Task: estimate the r²SCAN result for a-SiO2 with an AlMg overlayer (remark: a learned potential made the glass).
Answer: effective work function of the metal on the dielectric 3.56 eV, separated-electrode WF 3.55 eV and unrelaxed work of adhesion 0.993 J/m2

Task: estimate the r²SCAN result for Sr3Ta on amorphous HfO2 (remark: a learned potential made the glass; this method failed a lab check: effective work function on HfO₂).
Answer: effective work function of the metal on the dielectric 3.30 eV

Task: estimate the r²SCAN result for Sr3Ta on amorphous Al2O3 (remark: a learned potential made the glass; this method failed a lab check: effective work function on HfO₂).
Answer: effective work function of the metal on the dielectric 3.40 eV

Q: What does r²SCAN give for a-ZrO2 with a HfTl overlayer (remark: a learned potential made the glass; this method failed a lab check: effective work function on HfO₂)?
A: The effective work function of the metal on the dielectric is 3.67 eV.

Task: estimate the r²SCAN result for Ir3Pt on amorphous ZrO2 (remark: a learned potential made the glass; this method failed a lab check: effective work function on HfO₂).
Answer: effective work function of the metal on the dielectric 4.89 eV

Task: estimate the r²SCAN result for Sc3Ca on amorphous Al2O3 (remark: a learned potential made the glass; this method failed a lab check: effective work function on HfO₂).
Answer: effective work function of the metal on the dielectric 3.41 eV

Task: estimate the r²SCAN result for a-ZrO2 with an Y3Bi overlayer (remark: a learned potential made the glass; this method failed a lab check: effective work function on HfO₂).
Answer: effective work function of the metal on the dielectric 3.55 eV

Q: What does r²SCAN give for Al3Cr on amorphous Al2O3 (remark: a learned potential made the glass; this method failed a lab check: effective work function on HfO₂)?
A: The effective work function of the metal on the dielectric is 3.58 eV.

Q: What does r²SCAN give for a-ZrO2 with a Ni3Mo overlayer (remark: a learned potential made the glass; this method failed a lab check: effective work function on HfO₂)?
A: The effective work function of the metal on the dielectric is 4.38 eV.

Task: estimate the r²SCAN result for a-SiO2 with an Al3Zr overlayer (remark: a learned potential made the glass).
Answer: effective work function of the metal on the dielectric 4.02 eV, separated-electrode WF 4.11 eV and unrelaxed work of adhesion 0.817 J/m2

Q: What does r²SCAN give for InZr on amorphous ZrO2 (remark: a learned potential made the glass; this method failed a lab check: effective work function on HfO₂)?
A: The effective work function of the metal on the dielectric is 3.81 eV.

Q: What does r²SCAN give for Os3Sn on amorphous ZrO2 (remark: a learned potential made the glass; this method failed a lab check: effective work function on HfO₂)?
A: The effective work function of the metal on the dielectric is 4.40 eV.

Q: What does r²SCAN give for a-HfO2 with a CaNi overlayer (remark: a learned potential made the glass; this method failed a lab check: effective work function on HfO₂)?
A: The effective work function of the metal on the dielectric is 3.30 eV.

Task: estimate the r²SCAN result for a-ZrO2 with a Zr3In overlayer (remark: a learned potential made the glass; this method failed a lab check: effective work function on HfO₂).
Answer: effective work function of the metal on the dielectric 3.71 eV

Q: What does r²SCAN give for Hf3Bi on amorphous ZrO2 (remark: a learned potential made the glass; this method failed a lab check: effective work function on HfO₂)?
A: The effective work function of the metal on the dielectric is 3.63 eV.

Q: What does r²SCAN give for Tc3Zr on amorphous ZrO2 (remark: a learned potential made the glass; this method failed a lab check: effective work function on HfO₂)?
A: The effective work function of the metal on the dielectric is 4.05 eV.

Q: What does r²SCAN give for Fe3V on amorphous HfO2 (remark: a learned potential made the glass; this method failed a lab check: effective work function on HfO₂)?
A: The effective work function of the metal on the dielectric is 4.02 eV.

Q: What does r²SCAN give for a-SiO2 with an Al overlayer (remark: a learned potential made the glass)?
A: The effective work function of the metal on the dielectric is 3.90 eV, the separated-electrode WF is 4.12 eV and the unrelaxed work of adhesion is 0.913 J/m2.

Task: estimate the r²SCAN result for a-HfO2 with an Au3Ru overlayer (remark: a learned potential made the glass; this method failed a lab check: effective work function on HfO₂).
Answer: effective work function of the metal on the dielectric 4.79 eV

Q: What does r²SCAN give for a-ZrO2 with a Hf3Nb overlayer (remark: a learned potential made the glass; this method failed a lab check: effective work function on HfO₂)?
A: The effective work function of the metal on the dielectric is 3.69 eV.

Task: estimate the r²SCAN result for Mn3Pd on amorphous ZrO2 (remark: a learned potential made the glass; this method failed a lab check: effective work function on HfO₂).
Answer: effective work function of the metal on the dielectric 4.35 eV

Q: What does r²SCAN give for MgRe on amorphous Al2O3 (remark: a learned potential made the glass; this method failed a lab check: effective work function on HfO₂)?
A: The effective work function of the metal on the dielectric is 3.45 eV.

Task: estimate the r²SCAN result for a-SiO2 with a FeHf overlayer (remark: a learned potential made the glass).
Answer: effective work function of the metal on the dielectric 3.60 eV, separated-electrode WF 3.36 eV and unrelaxed work of adhesion 2.62 J/m2

Task: estimate the r²SCAN result for a-HfO2 with a V3W overlayer (remark: a learned potential made the glass; this method failed a lab check: effective work function on HfO₂).
Answer: effective work function of the metal on the dielectric 3.69 eV

Q: What does r²SCAN give for Al3Ca on amorphous ZrO2 (remark: a learned potential made the glass; this method failed a lab check: effective work function on HfO₂)?
A: The effective work function of the metal on the dielectric is 3.56 eV.

Q: What does r²SCAN give for a-ZrO2 with an AgTi overlayer (remark: a learned potential made the glass; this method failed a lab check: effective work function on HfO₂)?
A: The effective work function of the metal on the dielectric is 3.83 eV.

Q: What does r²SCAN give for a-ZrO2 with a BaCo overlayer (remark: a learned potential made the glass; this method failed a lab check: effective work function on HfO₂)?
A: The effective work function of the metal on the dielectric is 3.55 eV.

Task: estimate the r²SCAN result for a-ZrO2 with a Ti3Ta overlayer (remark: a learned potential made the glass; this method failed a lab check: effective work function on HfO₂).
Answer: effective work function of the metal on the dielectric 3.77 eV

Task: estimate the r²SCAN result for a-ZrO2 with an Ir3Si overlayer (remark: a learned potential made the glass; this method failed a lab check: effective work function on HfO₂).
Answer: effective work function of the metal on the dielectric 4.63 eV

Task: estimate the r²SCAN result for a-HfO2 with a Ti3Nb overlayer (remark: a learned potential made the glass; this method failed a lab check: effective work function on HfO₂).
Answer: effective work function of the metal on the dielectric 3.62 eV

Task: estimate the r²SCAN result for a-Al2O3 with a ScTi overlayer (remark: a learned potential made the glass; this method failed a lab check: effective work function on HfO₂).
Answer: effective work function of the metal on the dielectric 3.54 eV

Task: estimate the r²SCAN result for Ta3W on amorphous HfSiO4 (remark: a learned potential made the glass; this method failed a lab check: effective work function on HfO₂).
Answer: effective work function of the metal on the dielectric 4.20 eV